Simulation summary

Crystal & Case & Theory & Remark & Result \\
\hline
amorphous SiO₂ with 4.1 OH/nm² & H2 adsorbed on a full inhibitor layer of (dimethylamino)trimethylsilane (bound by SiMe3(NMe2) + H* → SiC3H9* + C2H7N; 2.8 per nm²), 1.45 nm² surface unit cell & r²SCAN+rVV10 & one patch of a glass that a learned potential made; the slab has a lower form & Δμ per cell on adsorption (positive for positive end outward) 0.00 e Å; ΔZPE for adsorption 0.02 eV; molar entropy of adsorption (harmonic) at 250 °C and 1 bar -42 J/(mol K) \\
TiN(111), with a full layer of O in the places of the next N, and H on one O in three & butanethiol adsorbed, 0.93 nm² cell & r²SCAN+rVV10 & - & Δμ per cell on adsorption (positive for positive end outward) 0.01 e Å; Φ(with adsorbate) − Φ(without adsorbate) -0.02 eV; ΔZPE for adsorption 0.04 eV; molar entropy of adsorption (harmonic) at 250 °C and 1 bar -180 J/(mol K) \\
Si(110), with one H on each top Si atom & butanethiol adsorbed, 1.25 nm² cell & r²SCAN+rVV10 & - & Δμ per cell on adsorption (positive for positive end outward) -0.02 e Å; ΔZPE for adsorption 0.01 eV; molar entropy of adsorption (harmonic) at 250 °C and 1 bar -160 J/(mol K) \\
bare copper(111) & pentanenitrile adsorbed, 0.88 nm² surface unit cell & r²SCAN+rVV10 & - & Δμ per cell on adsorption (positive for positive end outward) 0.83 e Å; Φ(with adsorbate) − Φ(without adsorbate) -1.70 eV; ΔZPE for adsorption 0.00 eV; molar entropy of adsorption (harmonic) at 250 °C and 1 bar -171 J/(mol K) \\
β-Si₃N₄(0001) with mixed OH/NH termination (6.0 and 6.0 groups per nm², respectively) & H2O adsorbed on a full inhibitor layer of (dimethylamino)trimethylsilane (bound by SiMe3(NMe2) + H* → SiC3H9* + C2H7N; 2.0 per nm²), 1.50 nm² surface unit cell & r²SCAN+rVV10 & the slab has a lower form & Δμ per cell on adsorption (positive for positive end outward) 0.00 e Å; ΔZPE for adsorption 0.10 eV; molar entropy of adsorption (harmonic) at 250 °C and 1 bar -140 J/(mol K) \\
amorphous Al₂O₃ with 7.2 OH/nm² & H2 adsorbed on a full inhibitor layer of methanethiol (bound by MeSH + OH* → CH3S* + H2O; 4.5 per nm²), 1.11 nm² surface unit cell & r²SCAN+rVV10 & one patch of a glass that a learned potential made; the slab has a lower form & Δμ per cell on adsorption (positive for positive end outward) 0.00 e Å; ΔZPE for adsorption 0.06 eV; molar entropy of adsorption (harmonic) at 250 °C and 1 bar -74 J/(mol K) \\
bare molybdenum(110) & ethanol adsorbed, 1.12 nm² surface unit cell & r²SCAN+rVV10 & - & Δμ per cell on adsorption (positive for positive end outward) 0.57 e Å; Φ(with adsorbate) − Φ(without adsorbate) -0.94 eV; ΔZPE for adsorption 0.03 eV; molar entropy of adsorption (harmonic) at 250 °C and 1 bar -160 J/(mol K) \\
bare tungsten(110) & trichloro(cyclopentadienyl)hafnium adsorbed, 1.13 nm² surface unit cell & r²SCAN+rVV10 & the adsorbed molecule has a nearly broken bond & Δμ per cell on adsorption (positive for positive end outward) 0.58 e Å; Φ(with adsorbate) − Φ(without adsorbate) -0.94 eV; ΔZPE for adsorption 0.00 eV; molar entropy of adsorption (harmonic) at 250 °C and 1 bar -199 J/(mol K) \\
Ru(0001) slab carrying a complete H adlayer in the fcc hollows & MoO2Cl2 adsorbed, 1.01 nm² surface unit cell & r²SCAN+rVV10 & - & Δμ per cell on adsorption (positive for positive end outward) -0.09 e Å; Φ(with adsorbate) − Φ(without adsorbate) 0.17 eV; ΔZPE for adsorption 0.01 eV; molar entropy of adsorption (harmonic) at 250 °C and 1 bar -156 J/(mol K) \\
amorphous Ta₂O₅ with 4.7 OH/nm² & ethanol adsorbed, 1.27 nm² surface unit cell & r²SCAN+rVV10 & one patch of a glass that a learned potential made; the slab has a lower form & Δμ per cell on adsorption (positive for positive end outward) -0.05 e Å; ΔZPE for adsorption 0.07 eV; molar entropy of adsorption (harmonic) at 250 °C and 1 bar -168 J/(mol K) \\